First-principles data

Calculations on gaseous Sn(OH)⁻ (triplet, anion of: hydroxotin) with ωB97M-V//ωB97X-D3(BJ) (remark: the singlet is spin-contaminated, so the true gap is probably about twice this) yield an electronic energy of the singlet state with respect to the triplet state of 0.16 eV.
Calculations on gaseous SeI⁺ (triplet, cation of: selenium monoiodide) with B2GP-PLYP-D3(BJ)//ωB97X-D3(BJ) (remark: the singlet is spin-contaminated, so the true gap is probably about twice this) yield an electronic energy of the singlet state with respect to the triplet state of 0.28 eV.
With B2GP-PLYP-D3(BJ)//ωB97X-D3(BJ), we obtain for gaseous PdH2 (name: palladium dihydride) (remark: the singlet is spin-contaminated, so the true gap may differ much; a species has a lower, rearranged form) an electronic energy of the singlet state with respect to the triplet state of 0.44 eV.
Calculations on gaseous TaCl(OEt)⁻ (triplet, anion of: chloro(ethoxo)tantalum) with PBE0-D3(BJ)//ωB97X-D3(BJ) (remark: the singlet is spin-contaminated, so the true gap is probably about twice this; a ground state's spin is unsure) yield an electronic energy of the singlet state with respect to the triplet state of 0.22 eV.
Calculations on gaseous NbO(NH2) (name: amidooxoniobium) with ωB97M-V//ωB97X-D3(BJ) (remark: the singlet is spin-contaminated, so the true gap is probably about twice this) yield an electronic energy of the singlet state with respect to the triplet state of 0.18 eV.
Calculations on gaseous Mo(NH2)3⁻ (triplet, anion of: triamidomolybdenum) with ωB97M-V//ωB97X-D3(BJ) (remark: the singlet is spin-contaminated, so the true gap is probably about twice this) yield an electronic energy of the singlet state with respect to the triplet state of 0.44 eV.
With r2SCAN-D4//ωB97X-D3(BJ), we obtain for gaseous Ru(NMe2)⁻ (triplet, anion of: (dimethylamido)ruthenium) (remark: the singlet is spin-contaminated, so the true gap is probably about twice this) an electronic energy of the singlet state with respect to the triplet state of 0.33 eV.
Calculations on gaseous ZrH2Cl⁻ (triplet, anion of: chlorodihydridozirconium) with r2SCAN-D4//ωB97X-D3(BJ) (remark: the singlet is spin-contaminated, so the true gap may differ much; a ground state's spin is unsure) yield an electronic energy of the singlet state with respect to the triplet state of 0.08 eV.
With r2SCAN-D4//ωB97X-D3(BJ), we obtain for gaseous Ru(PMe3) (name: (trimethylphosphine)ruthenium) (remark: the singlet is spin-contaminated, so the true gap is probably about twice this) an electronic energy of the singlet state with respect to the triplet state of 0.11 eV.
Calculations on gaseous Zr(OH)⁺ (triplet, cation of: hydroxozirconium) with ωB97M-V//ωB97X-D3(BJ) (remark: the singlet is spin-contaminated, so the true gap is probably about twice this) yield an electronic energy of the singlet state with respect to the triplet state of 0.18 eV.
With ωB97M-V//ωB97X-D3(BJ), we obtain for gaseous ScCp2⁻ (triplet, anion of: bis(cyclopentadienyl)scandium) (remark: the singlet is spin-contaminated, so the true gap is probably about twice this; a ground state's spin is unsure; more diffuse functions might bind the anion more; the ion is at best metastable) an electronic energy of the singlet state with respect to the triplet state of 0.03 eV.
With PBE0-D3(BJ)//ωB97X-D3(BJ), we obtain for gaseous V(NH2)4⁻ (triplet, anion of: tetraamidovanadium) (remark: the singlet is spin-contaminated, so the true gap is probably about twice this) an electronic energy of the singlet state with respect to the triplet state of 0.53 eV.
With PBE0-D3(BJ)//ωB97X-D3(BJ), we obtain for gaseous CI⁻ (triplet, anion of: iodomethylidyne radical) (remark: the singlet is spin-contaminated, so the true gap is probably about twice this) an electronic energy of the singlet state with respect to the triplet state of 0.35 eV.
Calculations on gaseous Pd(OH)⁺ (triplet, cation of: hydroxopalladium) with B2GP-PLYP-D3(BJ)//ωB97X-D3(BJ) (remark: the singlet is spin-contaminated, so the true gap is probably about twice this) yield an electronic energy of the singlet state with respect to the triplet state of 0.16 eV.
Calculations on gaseous Si(NiPr2)⁻ (triplet, anion of: (diisopropylamido)silicon) with ωB97M-V//ωB97X-D3(BJ) (remark: the singlet is spin-contaminated, so the true gap may differ much; a ground state's spin is unsure; more diffuse functions might bind the anion more) yield an electronic energy of the singlet state with respect to the triplet state of 0.00 eV.
With ωB97M-V//ωB97X-D3(BJ), we obtain for gaseous Ir(PMe3)⁺ (triplet, cation of: (trimethylphosphine)iridium) (remark: the singlet is spin-contaminated, so the true gap is probably about twice this) an electronic energy of the singlet state with respect to the triplet state of 0.23 eV.
With PBE0-D3(BJ)//ωB97X-D3(BJ), we obtain for gaseous Nb(NH2)3 (name: triamidoniobium) (remark: the singlet is spin-contaminated, so the true gap may differ much) an electronic energy of the singlet state with respect to the triplet state of 0.26 eV.
Calculations on gaseous OsF6 (name: osmium hexafluoride) with PBE0-D3(BJ)//ωB97X-D3(BJ) (remark: the singlet is spin-contaminated, so the true gap is probably about twice this) yield an electronic energy of the singlet state with respect to the triplet state of 0.32 eV.
With r2SCAN-D4//ωB97X-D3(BJ), we obtain for gaseous Nb(NtBu)H (name: (tert-butylimido)hydridoniobium) (remark: the singlet is spin-contaminated, so the true gap is probably about twice this) an electronic energy of the singlet state with respect to the triplet state of 0.21 eV.
With B2GP-PLYP-D3(BJ)//ωB97X-D3(BJ), we obtain for gaseous RuOCl3⁺ (triplet, cation of: trichlorooxoruthenium) (remark: the singlet is spin-contaminated, so the true gap is probably about twice this) an electronic energy of the singlet state with respect to the triplet state of 0.09 eV.
With r2SCAN-D4//ωB97X-D3(BJ), we obtain for gaseous SiI⁻ (triplet, anion of: iodosilylidyne radical) (remark: the singlet is spin-contaminated, so the true gap is probably about twice this) an electronic energy of the singlet state with respect to the triplet state of 0.18 eV.
With r2SCAN-D4//ωB97X-D3(BJ), we obtain for gaseous SiBr⁻ (triplet, anion of: bromosilylidyne radical) (remark: the singlet is spin-contaminated, so the true gap is probably about twice this) an electronic energy of the singlet state with respect to the triplet state of 0.18 eV.
Calculations on gaseous MoOBr⁻ (triplet, anion of: bromooxomolybdenum) with r2SCAN-D4//ωB97X-D3(BJ) (remark: the singlet is spin-contaminated, so the true gap is probably about twice this; a ground state's spin is unsure) yield an electronic energy of the singlet state with respect to the triplet state of 0.16 eV.
With B2GP-PLYP-D3(BJ)//ωB97X-D3(BJ), we obtain for gaseous Ni(OH)⁺ (triplet, cation of: hydroxonickel) (remark: the singlet is spin-contaminated, so the true gap is probably about twice this) an electronic energy of the singlet state with respect to the triplet state of 0.51 eV.
Calculations on gaseous RhMeCl2 (name: dichloro(methyl)rhodium) with r2SCAN-D4//ωB97X-D3(BJ) (remark: a ground state's spin is unsure) yield an electronic energy of the singlet state with respect to the triplet state of 0.26 eV.
Calculations on gaseous HfCp2 (name: bis(cyclopentadienyl)hafnium) with B2GP-PLYP-D3(BJ)//ωB97X-D3(BJ) (remark: the singlet is spin-contaminated, so the true gap is probably about twice this; a ground state's spin is unsure) yield an electronic energy of the singlet state with respect to the triplet state of 0.07 eV.
With PBE0-D3(BJ)//ωB97X-D3(BJ), we obtain for gaseous Pt(OH)2 (name: dihydroxoplatinum) (remark: the singlet is spin-contaminated, so the true gap may differ much; a ground state's spin is unsure) an electronic energy of the singlet state with respect to the triplet state of 0.07 eV.
Calculations on gaseous VO(OiPr) (name: isopropoxooxovanadium) with PBE0-D3(BJ)//ωB97X-D3(BJ) (remark: the singlet is spin-contaminated, so the true gap is probably about twice this) yield an electronic energy of the singlet state with respect to the triplet state of 0.33 eV.
With r2SCAN-D4//ωB97X-D3(BJ), we obtain for gaseous SnEt⁻ (triplet, anion of: ethyltin) (remark: the singlet is spin-contaminated, so the true gap is probably about twice this) an electronic energy of the singlet state with respect to the triplet state of 0.19 eV.
Calculations on gaseous Se2 (name: diselenium) with PBE0-D3(BJ)//ωB97X-D3(BJ) (remark: the singlet is spin-contaminated, so the true gap is probably about twice this) yield an electronic energy of the singlet state with respect to the triplet state of 0.23 eV.
Calculations on gaseous InO⁺ (triplet, in loosely held pieces, cation of: indium monoxide) with r2SCAN-D4//ωB97X-D3(BJ) (remark: the singlet is spin-contaminated, so the true gap is probably about twice this) yield an electronic energy of the singlet state with respect to the triplet state of 0.18 eV.
With B2GP-PLYP-D3(BJ)//ωB97X-D3(BJ), we obtain for gaseous Sn(NMe2)⁻ (triplet, anion of: (dimethylamido)tin) (remark: the singlet is spin-contaminated, so the true gap is probably about twice this) an electronic energy of the singlet state with respect to the triplet state of 0.18 eV.